{"formula": "trigonal tungsten hemicarbide", "sg": "P-31m", "case": "Nb diffusion via vacancies, on the W sublattice, in a pair with one W vacancy", "xc": "optB86b-vdW on r2SCAN geometries", "remark": "not checked against measurements", "vacancy–solute binding energy, positive for attraction [eV]": 0.03}
{"formula": "RuSi", "sg": "Pm-3m", "case": "Mn migration by the vacancy mechanism, on Si's site, paired with a vacancy of Si", "xc": "r²SCAN", "remark": "not checked against measurements; may not be converged with the cell's size", "vacancy–solute binding energy, positive for attraction [eV]": -0.18}
{"formula": "hexagonal vanadium(III) nitride", "sg": "P-6m2", "case": "Zr diffusion via vacancies, on the V sublattice, in a pair with one V vacancy", "xc": "r²SCAN", "remark": "not checked against measurements; a structure wasn't relaxed in its final electronic state", "vacancy–solute binding energy, positive for attraction [eV]": 1.04}
{"formula": "RuAl", "sg": "Pm-3m", "case": "Re migration by the vacancy mechanism, on Al's site, paired with a vacancy of Al", "xc": "RPBE on r2SCAN geometries", "remark": "not checked against measurements; the vacancy wasn't relaxed in its final electronic state; in the lowest pair an atom of Ru has filled the Al vacancy and left its own site empty", "vacancy–solute binding energy, positive for attraction [eV]": 0.14}
{"formula": "tetragonal niobium trialuminide", "sg": "I4/mmm", "case": "Fe diffusion via vacancies, on the Al sublattice, in a pair with one Al vacancy", "xc": "r²SCAN", "remark": "not checked against measurements", "vacancy–solute binding energy, positive for attraction [eV]": -0.02}
{"formula": "hexagonal Ti2AlN (titanium aluminum nitride)", "sg": "P63/mmc", "case": "Sn diffusion via vacancies, on the Al sublattice, in a pair with one Al vacancy", "xc": "optB86b-vdW on r2SCAN geometries", "remark": "not checked against measurements", "vacancy–solute binding energy, positive for attraction [eV]": 0.25}
{"formula": "hexagonal rhenium", "sg": "P63/mmc", "case": "Y diffusion via vacancies, on the Re sublattice, in a pair with one Re vacancy", "xc": "r²SCAN", "remark": "not checked against measurements; may not be converged with the cell's size", "vacancy–solute binding energy, positive for attraction [eV]": 1.31}
{"formula": "cubic intermetallic ScAl", "sg": "Pm-3m", "case": "Mn diffusion via vacancies, on the Al sublattice, in a pair with one Al vacancy", "xc": "optB86b-vdW on r2SCAN geometries", "remark": "not checked against measurements", "vacancy–solute binding energy, positive for attraction [eV]": -0.04}
{"formula": "cubic rhodium aluminide", "sg": "Pm-3m", "case": "Ga diffusion via vacancies, on the Al sublattice, in a pair with one Al vacancy", "xc": "PBEsol on r2SCAN geometries", "remark": "not checked against measurements", "vacancy–solute binding energy, positive for attraction [eV]": 0.11}
{"formula": "trigonal niobium subnitride", "sg": "P-31m", "case": "Be diffusion via vacancies, on the Nb sublattice, in a pair with one Nb vacancy", "xc": "r²SCAN", "remark": "not checked against measurements", "vacancy–solute binding energy, positive for attraction [eV]": 0.32}
{"formula": "orthorhombic molybdenum hemicarbide", "sg": "Pbcn", "case": "Ti diffusion via vacancies, Mo-site substitution plus Mo vacancy, a < c < b cell convention", "xc": "optB86b-vdW on r2SCAN geometries", "remark": "not checked against measurements", "vacancy–solute binding energy, positive for attraction [eV]": 0.01}
{"formula": "tetragonal copper dialuminide", "sg": "I4/mcm", "case": "K diffusion via vacancies, on the Al sublattice, in a pair with one Al vacancy", "xc": "PBEsol on r2SCAN geometries", "remark": "not checked against measurements", "vacancy–solute binding energy, positive for attraction [eV]": 1.46}
{"formula": "tetragonal intermetallic Ru2Al3", "sg": "I4/mmm", "case": "Zn diffusion via vacancies, on the Al sublattice, in a pair with one Al vacancy", "xc": "r²SCAN", "remark": "not checked against measurements", "vacancy–solute binding energy, positive for attraction [eV]": 0.01}
{"formula": "ZrSi2", "sg": "Cmcm", "case": "W migration by the vacancy mechanism, on Zr's site, paired with a vacancy of Zr, axes c < a < b", "xc": "RPBE on r2SCAN geometries", "remark": "not checked against measurements", "vacancy–solute binding energy, positive for attraction [eV]": 0.42}
{"formula": "cubic nickel disilicide", "sg": "Fm-3m", "case": "Li diffusion via vacancies, on the Si sublattice, in a pair with one Si vacancy", "xc": "RPBE on r2SCAN geometries", "remark": "not checked against measurements; may not be converged with the cell's size", "vacancy–solute binding energy, positive for attraction [eV]": -0.26}